Simulation summary

Crystal	Symmetry	Theory	Magnetic moment per atom [μB per atom]
cubic Co2 Si1	Fm-3m, no. 225	r2SCAN-L	0.11
Fe9Al2Ga	P-3m1	DFT-r2SCAN	1.80